Mn3IrH (P-4m2) | r2SCAN | E_form: -0.24 eV atom⁻¹
Hf6Zr2C (R3m) | r2SCAN | E_form: -0.24 eV atom⁻¹